{"formula": "SnGe2N4", "sg": "#74", "case": "(010) biaxial strain, ε = +0.5%", "xc": "GGA-PBEsol", "strain-induced change in total energy [meV atom⁻¹]": 0.823, "mean biaxial stress (tension positive) [GPa]": 2.371}
{"formula": "Sr2SnI6", "sg": "#12", "case": "(001) biaxial strain, ε = +3%", "xc": "r²SCAN+D3(BJ)", "strain-induced change in total energy [meV atom⁻¹]": 5.055, "mean biaxial stress (tension positive) [GPa]": 0.572}
{"formula": "Ba3Au2Zn2As4", "sg": "#164", "case": "uniaxially strained by +3% along [1-100]", "xc": "BLYP", "strain-induced change in total energy [meV atom⁻¹]": 5.054, "uniaxial stress (tension positive) [GPa]": 1.987}
{"formula": "TaFePtPd", "sg": "#119", "case": "+2% biaxial strain in (001), no Poisson relaxation", "xc": "PET-OMat-S (machine-learned potential)", "strain-induced change in total energy [meV atom⁻¹]": 15.53, "mean biaxial stress (tension positive) [GPa]": 8.456}